Simulation summary

Calculations on an In atom (bonded to 6 O; 3.92 Å from the defect) at an O vacancy holding one H (charge +1; as H on metal; the missing O was bonded to 3 In and 1 Zn; nearest metals Zn at 1.9 Å, In at 2.1 Å, In at 2.2 Å, In at 2.4 Å and In at 3.6 Å) in amorphous multicomponent oxide with In, Ga and Zn cations in a mole ratio of 4:1:1 with LAK on r2SCAN geometries (remark: such values missed their lab check, which had only other elements; a learned potential made the glass) yield a ¹¹⁵In quadrupolar coupling constant C_Q of 145 MHz.
With LAK on r2SCAN geometries, we obtain for an In atom (bonded to 6 O; to 5 O without the defect; 3.04 Å from the defect) at an O vacancy holding one H (charge -1; as H on metal; the missing O was bonded to 4 In; nearest metals In at 1.7 Å, In at 1.9 Å, In at 2.2 Å, In at 3.1 Å and In at 3.7 Å) in amorphous multicomponent oxide with In, Ga and Zn cations in a mole ratio of 10:1:1 (remark: such values missed their lab check, which had only other elements; a learned potential made the glass; it may ionize in a larger cell; metals trap two of the electrons, and in HSE06 such forms are almost never as stable as charge +1) a ¹¹⁵In quadrupolar coupling constant C_Q of -269 MHz.
With detailed balance with unit sticking on optB88-vdW//rev-vdW-DF2, we obtain for Al(Me-amd)(CH3)2 adsorbed on Co(0001) (Me-amd: N,N'-dimethylacetamidinate) (remark: the same calculation in rev-vdW-DF2 missed its lab check on binding energies) a log10 of the desorption rate constant in s⁻¹ at 200 °C of 3.0, a log10 of the desorption rate constant in s⁻¹ at 300 °C of 6.1 and a log10 of the desorption rate constant in s⁻¹ at 400 °C of 8.3.
Calculations on the gas-phase dissociative ionization e⁻ + Te(SiMe3) → Te⁺ + SiMe3 + 2 e⁻ with ωB97M-V//ωB97X-D3(BJ) (remark: not checked against measurements) yield a thermochemical threshold at 0 K of 11.96 eV.
With HSE06, we obtain for N on O's site in amorphous In-Ga-Zn oxide (In:Ga:Zn = 3:1:2) (at an O site originally bonded to In at 2.07 Å, In at 2.13 Å, In at 2.15 Å) (remark: a learned potential made the glass; not checked against measurements, and a related check on crystals missed; a single hole may be bound too weakly; one site in one model; includes a lasting rearrangement of the glass) an E_c − ε(+/0) of 0.56 eV and an ε(+/0) − E_v of 1.76 eV.
Calculations on an O atom (bonded to 1 In, 1 Ga and 2 Zn; 2.85 Å from the defect) at an O vacancy holding one H (charge -1; as H on metal; the missing O was bonded to 1 In, 1 Ga and 1 Zn; nearest metals In at 1.8 Å, Zn at 1.9 Å, Ga at 2.1 Å, In at 2.7 Å and In at 3.5 Å) in amorphous-phase InGaZnO₄ with LAK on r2SCAN geometries (remark: such values missed their lab check; a learned potential made the glass; it may ionize in a larger cell; metals trap two of the electrons, and in HSE06 such forms are almost never as stable as charge +1) yield a ¹⁷O C_Q of -1.13 MHz.
With r2SCAN on PBEsol geometries, we obtain for titanium atoms randomly occupying silicon lattice sites in TiSi₂ (titanium disilicide) [Fddd] (Si-site fraction 4%, overall site fraction 2.9/100) an approximate percentage of the projected density of states at E_F on Ti atoms of 86 % and an approximate percentage of the projected density of states at E_F on Si atoms of 14 %.
With harmonic transition-state theory on r2SCAN+rVV10//rev-vdW-DF2, we obtain for the reaction ring-C6* → chain-C6* on Ru/Si-terminated CsCl-type RuSi(110) (chain-C6: a chain of bare carbon atoms, ring-C6: a ring of bare carbon atoms) (remark: the same calculation in rev-vdW-DF2 missed its lab check on barriers; the surface itself rearranges) a log10(k_f/s⁻¹) at 200 °C of -2.1, a log10(k_f/s⁻¹) at 300 °C of 0.7 and a log10(k_f/s⁻¹) at 400 °C of 2.6.
Calculations on near-interface V_O in a Hf₀.₅Zr₀.₅O₂/SiO₂/Si(001) heterostructure (0.9 Å into the amorphous Hf0.5Zr0.5O2 from interface 3, the second interface of SiO2 with Hf0.5Zr0.5O2, at a site bonded to 1 Si + 2 Zr, Fermi level at the VBM of Si, against O2 molecules) with HISS (remark: one site in one model; includes a wider rearrangement of the stack; not converged with the cell's size; a lower structure may be missing; not checked against measurements) yield a formation energy for a defect charge of +2 of 4.65 eV.
With LDA on r2SCAN+rVV10 geometries, we obtain for (001)-oriented polar orthorhombic Hf₀.₅Zr₀.₅O₂ (space group Pca2_1) between short-circuited (110)-oriented tungsten electrodes (8 cation planes thick, ordered alloy, bcc W strained to fit the film, single domain, polarization counted from cubic fluorite, with Si in place of all the outermost cations at its top interface) (remark: not checked against measurements; an interface reacted) a difference in electron barrier height averaged over both contacts (upward minus downward polarisation) of -0.45 eV and an energy difference between polarization states (up minus down) of 0.10 J/m².
With PBE0-D3(BJ)/SMD//B3LYP-D4, we obtain for the aqueous oxidation of the Si-Si bond of SiH-Si across the dimer of a nine-atom cage cut from Si(100) and capped with H (a cluster model of silicon) by H2O2 (3 more waters included explicitly, 1 mol dm⁻³ etchant, oxidation proceeds stepwise) (remark: this method missed its lab check) a free energy of activation ΔG_act (25 °C, max. rise from reactants or any prior minimum) of 113.5 kJ/mol and a log10 of the reaction rate per bond in 1/s from the Eyring equation at 25 °C with 1 M etchant of -7.1.
With HSE06 ΔSCF on r2SCAN+rVV10 geometries, we obtain for a surface O atom (bonded to H and 2 Al, and to Zr of the adsorbate; donating 2 H bonds to O; level with the adsorbate-free surface's top heavy atom; one of 3 alike) beside intact adsorbed ZrBr4 on hydroxyl-terminated α-Al₂O₃(0001) at a bridging OH coverage of 15.3 nm⁻² (at a coverage of 0.73/nm²) (remark: its lab check passed, but had no case like this) an O 1s core ionization energy (relative to the vacuum level of the surface with no adsorbate, calibrated using one experimental peak) of 536.03 eV and an O 1s binding energy shift relative to the substrate peak of 1.87 eV.
With ωB97M-V//r2SCAN+rVV10 with a CCSD(T) cluster correction, we obtain for the reaction O-H* + GaMe3 → O-GaMe2* + CH4 (first ligand exchange) on Si(100) (2×1) dimer surface, one OH and one H per dimer, OH on the same-side atom of successive dimers (A = 1.18 nm² per surface cell) (remark: r2SCAN+rVV10 missed its lab check on barriers) an activation energy with respect to the adsorbed reactant of 1.09 eV, a relative energy of the transition state (zero = separated reactants) of 0.14 eV and a reverse barrier from the adsorbed products of 1.72 eV.
Calculations on the band of the Si-O stretch of OH bonded to Si (mixed with the bend of OH bonded to Si; the higher in wavenumber of 2 such; one mode per cell) at the reacting site before the step O-SiHCl2* + H2O → O-SiHCl(OH)* + HCl (earlier: SiHCl3 binds at O-H and loses Cl as HCl) on amorphous SiO₂ with a surface OH density of 4.1 nm⁻² (in-plane cell area of 1.5 nm²) with r2SCAN+rVV10 (remark: such values missed their lab check in r2SCAN+rVV10; one small patch, and a learned potential made the glass) yield a band position (harmonic approximation) of 992 cm⁻¹.
Calculations on the polar Pca2₁ phase of Hf₀.₅Zr₀.₅O₂ with 6.25 cat.% Sr and compensating vacancies on 3.12% of O sites (σ = 0, single SQS configuration, Hf₁₅Zr₁₅Sr₂O₆₂) with r2SCAN yield a mean static dielectric constant at fixed strain of 24.1, a κ along the long axis a (static, fixed strain) of 21.7, a static dielectric tensor component ε_22 at constant strain of 24.3 and a low-frequency dielectric constant along [001], the polar axis, at constant strain of 26.2.
Calculations on the gas-phase dissociative ionization e⁻ + SnHMe2 → SnMe2⁺ + H + 2 e⁻ with r2SCAN-D4//ωB97X-D3(BJ) (remark: not checked against measurements) yield a thermochemical threshold at 0 K of 9.60 eV.
With r2SCAN + spin-orbit coupling + Boltzmann transport with a constant mean free path, we obtain for Os₄Al₁₃ [C2/m] (r²SCAN geometry, b < c < a setting) (remark: the same calculation in r2SCAN missed its lab check; so anisotropic that a polycrystal's value can lie far from the mean) a 295 K Hall concentration (unsigned, from the mean Hall coefficient) of 0.941 ×10²² cm⁻³ and a ratio of Hall mobility to mean free path (in nm) at 295 K of 2.46 cm² V⁻¹ s⁻¹.
With LAK on r2SCAN geometries, we obtain for an O atom (bonded to 2 In, 1 Ga and 1 Zn; to 1 In, 1 Ga and 1 Zn without the defect; 3.12 Å from the defect) at an O vacancy (charge +2; the missing O was bonded to 2 In and 2 Zn; nearest metals Zn at 1.8 Å, In at 2.3 Å, Zn at 2.9 Å, In at 2.9 Å and Zn at 3.2 Å) in amorphous multicomponent oxide with In, Ga and Zn cations in a mole ratio of 2:1:2 (remark: such values missed their lab check; a learned potential made the glass) a ¹⁷O C_Q of 2.28 MHz.
Calculations on a hydrogen interstitial defect complexed with an oxygen vacancy (Hᵢ–V_O) in zircon-type hafnium orthosilicate (charge -2, spin 1/2, about C1 symmetry, nucleus: Hf with 1 H at 1.86 Å and 6 O at 2.20 to 2.64 Å, with the most spin) with PBEsol on HSE06 geometries yield a N↑ − N↓ in the atom's Voronoi cell of 0.326 electrons.
Calculations on gaseous BiPh⁺ (doublet, cation of: phenylbismuth) with ωB97X-D3(BJ) yield a Hirshfeld charge on Bi of 0.80 e, a Hirshfeld charge on the phenyl ligand of 0.20 e, a Hirshfeld spin density on Bi of 0.95 and a Hirshfeld spin population on the phenyl ligand of 0.05.
Calculations on an Sr_Hf–V_O pair at the 180° domain wall lying in the (010) plane of the polar o-phase (Pca2₁) of Hf₀.₅Zr₀.₅O₂ (with the tetragonal pattern reversed and the polar layers in register, which is locally Pbca, cations ordered in planes that alternate along c, charge 0, defect at (0, 0, 0) and (0.25, -0.25, 0.25) of the non-polar parent's cell, 3-fold O site, one defect per 53 Å² of wall) with HSE06 on r2SCAN+rVV10 geometries (remark: not checked against measurements) yield a defect-to-DW binding energy (positive means attraction) of 0.124 eV and an abs(ΔE) between the two domains of 0.001 eV.
Calculations on CH₃CHCH₂ on Co/Si-terminated CoSi(100) with rev-vdW-DF2 yield a nearest surface Co distance from adsorbate C of 2.06 Å, a maximum C-H bond length within the adsorbate of 1.10 Å and a r_max(C–C), adsorbate-internal bonds of 1.51 Å.
Calculations on Ir_Ta in a-Ru₅₀Ta₅₀ (average over sites) with RPBE on r2SCAN geometries (remark: not checked against measurements; a learned potential made the glass; only 2 sites gave a value) yield an E_f of the substitutional defect relative to bulk Ir and bulk Ta of -0.18 eV.
With rev-vdW-DF2, we obtain for substitutional O at a top-layer Si site of the Si-terminated Mo₃Si(110) surface (structural relaxation displaces oxygen from the site) a height h of O above the top atoms of the bare surface of -0.24 Å, a displacement Δr of O from its nominal lattice site of 0.84 Å, a closest oxygen–molybdenum contact distance of 2.05 Å, a Bader effective charge of O of -1.09 e and a maximum host-atom displacement Δr_max of 0.24 Å.